Simulation summary

We ran r2SCAN+rVV10 on the BrK2(0001) surface (P63/mmc, #194) and found that its surface energy is 0.24 J/m². We ran r2SCAN+U on the NiO3Ti(11-26) surface (R3c, #161) (remark: may be polar) and found that its surface energy is 1.60 J/m². When the Ba3O9Ru2Sr(0001) surface (P63/mmc, #194) is calculated with DFT (r2SCAN) (remark: may be polar), the surface energy is 1.13 J/m². When the (201) surface of Pb4PtIr3O14 (Pmna) is calculated with DFT (r2SCAN), the surface energy is 1.18 J/m². We ran r2SCAN+rVV10 on the F2GeO(100) surface (Pnma, #62) and found that its surface energy is 0.12 J/m². We ran DFT (r2SCAN) on the (110) surface of Ca3Pt4Ge13 (Pm-3n) and found that its surface energy is 0.60 J/m². When the (001) surface of Ag2Te2O7 (Imma) is calculated with DFT (r2SCAN), the surface energy is 0.82 J/m². We ran DFT (r2SCAN) on the PbPd2Sm(210) surface (Fm-3m, #225) and found that its surface energy is 1.11 J/m². We ran DFT (r2SCAN) on the Lu2ReSi3(10-10) surface (P63/mmc, #194) and found that its surface energy is 1.09 J/m². We ran DFT (r2SCAN) on the BF8KMg2(001) surface (C2/m, #12) and found that its surface energy is 0.11 J/m². When the Cs5Ge3(001) surface (P1, #1) is calculated with DFT (r2SCAN) (remark: perhaps lowered by a distortion), the surface energy is 0.09 J/m². We ran DFT (r2SCAN) on the BBe2N4P(110) surface (I-4, #82) (remark: may be polar) and found that its surface energy is 2.88 J/m². We ran DFT (r2SCAN) on the PdY2(211) surface (I4/mcm, #140) and found that its surface energy is 1.03 J/m². When the Ba4Ge19Zn4(110) surface (I-43m, #217) is calculated with DFT (r2SCAN) (remark: may be polar), the surface energy is 0.83 J/m². When the CaIn22S48Sc8Tc(0001) surface (R3, #146) is calculated with DFT (r2SCAN), the surface energy is 0.29 J/m². We ran DFT (r2SCAN) on the MgMoO4(010) surface (P-1, #2) and found that its surface energy is 0.31 J/m². When the (112) surface of Tm2Pt (Pnma) is calculated with DFT (r2SCAN), the surface energy is 1.30 J/m². When the O5SeU(100) surface (C2/c, #15) (differently terminated) is calculated with r2SCAN+D4, the surface energy is 0.11 J/m². When the Al4ErGe2Ni(10-17) surface (R-3m, #166) (non-spin-polarized) is calculated with DFT (LDA), the surface energy is 1.33 J/m². When the beta-Ga2O3(100) surface (C2/m, #12) is calculated with DFT (r2SCAN), the surface energy is 0.68 J/m². We ran r2SCAN+rVV10 on the (001) surface of FrCu7 (C2/m) and found that its surface energy is 0.09 J/m². When the (0001) surface of CaScHf3N5 (R3m) is calculated with DFT (r2SCAN), the surface energy is 1.73 J/m². When the Al2BeGeN4(111) surface (I-42m, #121) is calculated with DFT (r2SCAN) (remark: may be polar), the surface energy is 2.96 J/m². We ran DFT (r2SCAN) on the (112) surface of BaSrPd4Si4 (P4/mmm) and found that its surface energy is 0.91 J/m². We ran DFT (r2SCAN) on the B4Hf2N4Zr5(01-15) surface (R-3m, #166) and found that its surface energy is 2.41 J/m². We ran r2SCAN+rVV10 on the (10-13) surface of Ta3NbS6 (P6322) (remark: may be polar) and found that its surface energy is 1.67 J/m². When the Re2Sc2Ta2W3(02-21) surface (P-3m1, #164) is calculated with r2SCAN+rVV10, the surface energy is 3.11 J/m². When the ordered Mg0.75Zn0.25In0.25Ga1.75Te4(110) surface (P-4, #81) is calculated with DFT (r2SCAN), the surface energy is 0.41 J/m². We ran DFT (r2SCAN) on the As2Ni4Ti(110) surface (P42/mnm, #136) and found that its surface energy is 1.49 J/m². We ran DFT (r2SCAN) on the chalcopyrite CuInTe2(102) surface and found that its surface energy is 0.38 J/m². When the As32BeMg15Si16(101) surface (P-4, #81) is calculated with DFT (r2SCAN), the surface energy is 0.76 J/m². We ran DFT (r2SCAN) on the chalcopyrite As2BeGe(102) surface and found that its surface energy is 0.97 J/m².